Computed values

At the DD-PBE0 on HSE06 geometries level, Ga_Ge in rutile GeO2 (charge 0, spin 1/2, about Cs symmetry, nucleus: Ga with 6 O at 1.88 to 2.06 Å, part of the defect, 2.06 Å from the atom with the most spin) (remark: the isotropic part lacks core polarization) shows a ⁶⁹Ga isotropic hyperfine coupling of -32.9 MHz and a dipolar hyperfine coupling T(⁶⁹Ga) (A∥ = A_iso + 2T) of -0.51 MHz.